1. Ge(111) with a single hydrogen atom chemisorbed on each first-layer germanium atom, etch step (*Ge)SiF3 + HF(g) + H2O(g) → *GeH + H2O(g) + SiF4(g) (HF breaking the last Si-Ge back bond, with H2O as the proton's relay), 1.25 nm² surface cell: transition-state theory on r2SCAN+rVV10 (remark: this method missed its lab check on barriers; other bonds change too) log10 of the rate constant of crossing the barrier in s⁻¹ (from the adsorbed state, 25 °C) -3.7, log10 of the rate constant of crossing the barrier in s⁻¹ (from the adsorbed state, 250 °C) 2.5, log10 of the rate constant of crossing the barrier in s⁻¹ (from the adsorbed state, 600 °C) 5.8